According to GGA-PBEsol, Hf3W3Ge2Si (P-62m) has a c33 of 269.0 GPa, a c44 of 122.5 GPa, a ν (Hill average) of 0.296, a longitudinal wave speed c_L in a polycrystal of 4.810 km s⁻¹, a polycrystalline transverse sound velocity of 2.589 km s⁻¹ and a Debye temperature Θ_D from the average sound velocity of 338.0 K.

At the GGA-PBEsol level, Au2SnSb2 (R-3m) shows a c33 of 97.00 GPa, a c44 of 44.63 GPa, a ν (Hill average) of 0.392, a longitudinal wave speed c_L in a polycrystal of 3.240 km s⁻¹, a polycrystalline transverse sound velocity of 1.365 km s⁻¹ and a Debye temperature Θ_D from the average sound velocity of 160.4 K.

According to GGA-PBEsol, BaZnOSe (P3m1) has a c33 of 72.32 GPa, a c44 of 25.11 GPa, a ν (Hill average) of 0.328, a longitudinal wave speed c_L in a polycrystal of 3.970 km s⁻¹, a polycrystalline transverse sound velocity of 2.010 km s⁻¹ and a Debye temperature Θ_D from the average sound velocity of 238.3 K.

According to GGA-PBEsol, TaAuAl (P4/nmm) has a c33 of 238.4 GPa, a c44 of 54.20 GPa, an unscreened plasma energy averaged over polarisation directions of 4.598 eV, a bare in-plane plasma frequency ω_p,ab of 5.175 eV, a bare c-axis plasma frequency ω_p,c of 3.142 eV and a (ρλ)_avg over directions of 13.09 10⁻¹⁶ Ω m².

At the GGA-PBEsol level, BaCuAl6 (P4/mmm) shows a c33 of 143.2 GPa, a c44 of 46.68 GPa, a ν (Hill average) of 0.231, a longitudinal wave speed c_L in a polycrystal of 5.802 km s⁻¹, a polycrystalline transverse sound velocity of 3.433 km s⁻¹ and a Debye temperature Θ_D from the average sound velocity of 417.6 K.

At the GGA-PBEsol level, Ta2Nb3N5 (P-6m2) shows a c33 of 826.6 GPa, a c44 of 242.5 GPa, a ν (Hill average) of 0.220, a longitudinal wave speed c_L in a polycrystal of 7.760 km s⁻¹, a polycrystalline transverse sound velocity of 4.651 km s⁻¹ and a Debye temperature Θ_D from the average sound velocity of 696.4 K.

At the HSEsol level, SrMgCu2Si2 (P-3m1) shows a c33 of 114.8 GPa, a c44 of 42.60 GPa, a ν (Hill average) of 0.221, a longitudinal wave speed c_L in a polycrystal of 5.665 km s⁻¹, a polycrystalline transverse sound velocity of 3.392 km s⁻¹ and a Debye temperature Θ_D from the average sound velocity of 426.6 K.

At the GGA-PBEsol level, TiCo3Zn2 (P4/mmm) shows a c33 of 276.4 GPa, a c44 of 106.8 GPa, a ν (Hill average) of 0.303, a longitudinal wave speed c_L in a polycrystal of 6.049 km s⁻¹, a polycrystalline transverse sound velocity of 3.217 km s⁻¹ and a Debye temperature Θ_D from the average sound velocity of 472.0 K.

At the r²SCAN level, Ba2RuRhSn2 (P-4m2) shows a c33 of 34.06 GPa, a c44 of 12.56 GPa, a ν (Hill average) of 0.254, a longitudinal wave speed c_L in a polycrystal of 3.113 km s⁻¹, a polycrystalline transverse sound velocity of 1.788 km s⁻¹ and a Debye temperature Θ_D from the average sound velocity of 192.3 K.

At the GGA-PBEsol level, HfNbCSb (P63mc) shows a c33 of 290.0 GPa, a c44 of 132.8 GPa, a ν (Hill average) of 0.273, a longitudinal wave speed c_L in a polycrystal of 5.304 km s⁻¹, a polycrystalline transverse sound velocity of 2.964 km s⁻¹ and a Debye temperature Θ_D from the average sound velocity of 388.1 K.

According to GGA-PBEsol, Ra2SeF2 (I4/mmm) has a c33 of 79.38 GPa, a c44 of 14.13 GPa, a ν (Hill average) of 0.311, a longitudinal wave speed c_L in a polycrystal of 3.064 km s⁻¹, a polycrystalline transverse sound velocity of 1.604 km s⁻¹ and a Debye temperature Θ_D from the average sound velocity of 181.2 K.

At the GGA-PBEsol level, MgCaSe2 (R3m) shows a c33 of 68.31 GPa, a c44 of 1.93 GPa and a ν (Hill average) of 0.430.

According to GGA-PBEsol, Pt5Al (P4/mmm) has a c33 of 331.1 GPa, a c44 of 83.21 GPa, an unscreened plasma energy averaged over polarisation directions of 6.129 eV, a bare in-plane plasma frequency ω_p,ab of 6.772 eV, a (ρλ)_avg over directions of 6.966 10⁻¹⁶ Ω m² and a bulk resistivity × MFP, basal plane of 5.862 10⁻¹⁶ Ω m².

At the r2SCAN+D3(BJ) level, HfPbSe3Te (P3m1) shows a c33 of 31.31 GPa, a c44 of 6.42 GPa and a ν (Hill average) of 0.284.

According to GGA-PBEsol, Sr4Rh4PbSi3 (I4mm) has a c33 of 18.08 GPa, a c44 of 27.08 GPa, a ν (Hill average) of 0.192, a longitudinal wave speed c_L in a polycrystal of 3.381 km s⁻¹, a polycrystalline transverse sound velocity of 2.089 km s⁻¹ and a Debye temperature Θ_D from the average sound velocity of 238.3 K.

According to GGA-PBEsol, AlVGe (P4/nmm) has a c33 of 308.4 GPa, a c44 of 49.87 GPa, an unscreened plasma energy averaged over polarisation directions of 3.033 eV, a bare in-plane plasma frequency ω_p,ab of 3.408 eV, a bare c-axis plasma frequency ω_p,c of 2.091 eV and a (ρλ)_avg over directions of 16.00 10⁻¹⁶ Ω m².

According to GGA-PBEsol, TiIr4Al5 (P4/mmm) has a c33 of 227.8 GPa, a c44 of 136.2 GPa, a ν (Hill average) of 0.272, a longitudinal wave speed c_L in a polycrystal of 5.465 km s⁻¹, a polycrystalline transverse sound velocity of 3.059 km s⁻¹ and a Debye temperature Θ_D from the average sound velocity of 421.8 K.

According to GGA-PBEsol, YScCu2O2Te2 (P4mm) has a c33 of 120.5 GPa, a c44 of 15.85 GPa, a ν (Hill average) of 0.340, a longitudinal wave speed c_L in a polycrystal of 4.395 km s⁻¹, a polycrystalline transverse sound velocity of 2.163 km s⁻¹ and a Debye temperature Θ_D from the average sound velocity of 280.3 K.

At the GGA-PBEsol level, Hf2Zr2Al3 (P6/mmm) shows a c33 of 225.7 GPa, a c44 of 75.76 GPa, a ν (Hill average) of 0.210, a longitudinal wave speed c_L in a polycrystal of 5.425 km s⁻¹, a polycrystalline transverse sound velocity of 3.288 km s⁻¹ and a Debye temperature Θ_D from the average sound velocity of 405.4 K.

At the GGA-PBEsol level, Mg3HgO4 (P4/nmm) shows a c33 of 176.7 GPa, a c44 of 62.24 GPa, a ν (Hill average) of 0.315, a longitudinal wave speed c_L in a polycrystal of 5.934 km s⁻¹, a polycrystalline transverse sound velocity of 3.083 km s⁻¹ and a Debye temperature Θ_D from the average sound velocity of 461.2 K.

At the GGA-PBEsol level, CuAl2-type Ta2Ni (I4/mcm) shows a c33 of 398.1 GPa, a c44 of 91.86 GPa, a ν (Hill average) of 0.334, a longitudinal wave speed c_L in a polycrystal of 4.786 km s⁻¹, a polycrystalline transverse sound velocity of 2.391 km s⁻¹ and a Debye temperature Θ_D from the average sound velocity of 322.3 K.

According to GGA-PBEsol, Cd2SnGeAs4 (I-42m) has a c33 of 82.67 GPa, a c44 of 31.99 GPa, a ν (Hill average) of 0.320, a longitudinal wave speed c_L in a polycrystal of 3.971 km s⁻¹, a polycrystalline transverse sound velocity of 2.043 km s⁻¹ and a Debye temperature Θ_D from the average sound velocity of 228.6 K.

According to LDA, CaTlO6Cl (P312) has a c33 of 118.3 GPa, a c44 of 32.20 GPa, a ν (Hill average) of 0.336, a longitudinal wave speed c_L in a polycrystal of 5.199 km s⁻¹, a polycrystalline transverse sound velocity of 2.586 km s⁻¹ and a Debye temperature Θ_D from the average sound velocity of 373.9 K.

At the GGA-PBEsol level, Ba3TiS4O (R3m) shows a c33 of 42.92 GPa, a c44 of 6.96 GPa, a ν (Hill average) of 0.421, a longitudinal wave speed c_L in a polycrystal of 3.521 km s⁻¹, a polycrystalline transverse sound velocity of 1.297 km s⁻¹ and a Debye temperature Θ_D from the average sound velocity of 143.8 K.